First-principles data

compound & space group & case & theory & remark & result & lab value \\
\hline
NbS$_3$SeSn$_2$Te$_2$ & No. 8 & - & OFR2 & - & calculated band gap 0.00 eV & - \\
La2WO6 & Pmn21 & -0.75% biaxial strain in the (001) plane & TASK & - & harmonic mean of the directional hole effective masses 2.763 m0 & - \\
Zn2SnGeP4 & P1 & - & HSE & - & calculated band gap 1.95 eV & - \\
CdPb$_3$Se$_2$Te$_2$ & No. 166 & - & GFN1-xTB (tight binding) & - & Voigt–Reuss–Hill shear modulus 23.34 GPa; polycrystalline Young's modulus (Hill) 63.19 GPa; elastic constant C$_{11}$ 98.69 GPa; elastic constant C$_{12}$ 51.58 GPa; elastic constant C$_{13}$ 62.78 GPa; elastic constant C$_{33}$ 97.42 GPa & - \\
2H beta-GaSe & - & uniaxial [11$\bar{2}$0] strain of +2%, laterally clamped & r²SCAN+D3(BJ) & - & strain energy E$_s$ 2.882 meV per atom; uniaxial stress (tension positive) 1.955 GPa & - \\
In6P4SbAs & C222 & - & GW (G0W0 from r²SCAN) & - & calculated band gap 0.72 eV & - \\
AgI3 & R-3m & - & PBEsol0 & - & calculated band gap 1.54 eV & - \\
CoNi$_2$PtSi$_5$ & No. 156 & - & r²SCAN & - & cell volume per atom 13.3 Å³ per atom & - \\
Co2NiPd & P4/nmm & on the lattice of Co2PtPd & GGA-PBEsol & - & avg. NN distance r$_{NN}$ 2.541 angstrom; mean Ni-site bond distance (CN = 12) 2.582 angstrom & - \\
A15 Ta3Au & Pm-3n & - & OFR2 & - & calculated band gap 0.00 eV & band gap = 0 eV (A15, a metal, no gap) \\
C$_6$H$_8$P$_2$O$_4$S & No. 11 & - & r²SCAN+D3(BJ) & - & harmonic mean of the directional hole effective masses 0.872 m0 & - \\
C$_7$H$_4$Cl$_2$O & No. 4 & - & HSE06+D3 & - & calculated minimum direct band gap 3.845 eV & - \\
Al$_4$As$_6$B$_3$Bi & No. 44 & - & GGA-PBEsol & - & heat of formation 0.04 eV per atom & - \\
Al$_2$O$_4$Zn spinel & - & uniaxial strain ∥ [110]: -0.5% & GGA-PBEsol & doubtful & harmonic mean of the directional hole effective masses 0.884 m0 & - \\
MnIr2Ge & Fm-3m & - & r²SCAN & - & net magnetization 1.25 μB/atom & - \\
YGe3 & I4/mmm & - & r²SCAN & - & density of states within about 0.4 eV of the Fermi energy 0.396 states/eV per atom & - \\